First-principles data

Q: What does RPBE ΔSCF on r2SCAN+rVV10 geometries give for a surface Cu atom (bonded to 9 Cu, and to C and Co of the adsorbate; 0.1 Å above the adsorbate-free surface's top heavy atom; one of 2 alike) beside intact adsorbed Co(CO)3(NO) on bare Cu(111) slab (coverage 1.14 per nm²) (remark: its lab check passed, but had no case like this)?
A: The Cu 2p3/2 BE (vs. E_F, one-point calibration to experiment) is 932.68 eV and the ΔE_B(Cu 2p3/2) relative to the substrate line is -0.13 eV.